Simulation summary

Crystal; System; Method; Remark; Result
Al(CH3)2Cl adsorbed on Al-terminated θ-CuAl2(001) precovered with 15.7 Al per nm²; 1.46 nm² cell; rev-vdW-DF2; -; "shortest adsorbate-surface Al-Al bond length 2.69 Å; minimum adsorbate–surface Cl–Al distance 2.31 Å; r(Al–C) within the adsorbate 1.97 Å; r(Al–Cl) within the adsorbate 2.38 Å"
Al(CH3)3 adsorbed on Al-terminated RuAl(100) precovered with 1.9 tmm per nm²; 1.07 nm² cell, tmm: trimethylenemethane; rev-vdW-DF2; -; "shortest adsorbate-surface Al-Al bond length 2.60 Å; minimum adsorbate–surface Al–Ru distance 2.68 Å; minimum adsorbate–surface C–Al distance 2.25 Å; r_max(Al–C), adsorbate-internal bonds 2.14 Å"
Al(C2H5)3 adsorbed on the Al/Sc-terminated (111) surface of Al3Sc precovered with Al at 16.4 nm⁻²; 1.16 nm² cell; rev-vdW-DF2; "the surface itself rearranges; an adsorbed state may be short-lived"; "shortest adsorbate-surface Al-Al bond length 2.64 Å; minimum adsorbate–surface C–Al distance 2.09 Å; r_max(Al–C), adsorbate-internal bonds 2.44 Å; longest C–C bond in the adsorbed species 1.54 Å"
Al(N(CH3)2)2Cp adsorbed on Al-terminated Al3Ta(110); -; rev-vdW-DF2; -; "shortest adsorbate-surface Al-Al bond length 2.72 Å; minimum adsorbate–surface Al–Ta distance 2.84 Å; minimum adsorbate–surface N–Al distance 2.04 Å; r(Al–N) within the adsorbate 2.00 Å; r_max(C–N), adsorbate-internal bonds 1.48 Å; r(Al–C) within the adsorbate 2.17 Å"
AlH(CH3)Br adsorbed on Al-terminated γ-TiAl(110); -; rev-vdW-DF2; some starts fell apart, so it may be short-lived; "shortest adsorbate-surface Al-Al bond length 2.66 Å; minimum adsorbate–surface Al–Ti distance 2.81 Å; minimum adsorbate–surface Br–Al distance 2.54 Å; minimum adsorbate–surface H–Al distance 1.74 Å; r(Al–Br) within the adsorbate 2.56 Å; r(Al–C) within the adsorbate 1.98 Å"
AlH2(CH3CH(CH3)O) adsorbed on Al-terminated Al3Ti(110); -; rev-vdW-DF2; -; "shortest adsorbate-surface Al-Al bond length 2.71 Å; minimum adsorbate–surface Al–Ti distance 2.80 Å; minimum adsorbate–surface O–Al distance 1.87 Å; minimum adsorbate–surface H–Al distance 1.74 Å; C-C bond length of the adsorbed species 1.52 Å; r(Al–O) within the adsorbate 1.88 Å"